Simulation summary

[DFT-LDA] an antiparallel bilayer of WS2 sliding from AbA BaB to AbA CbC stacking, sites lettered from the bottom, anions in capitals (remark: not checked against measurements; the LDA lacks long-range dispersion): interlayer binding energy E_b (AbA BaB stacking) = 12.75 meV Å⁻²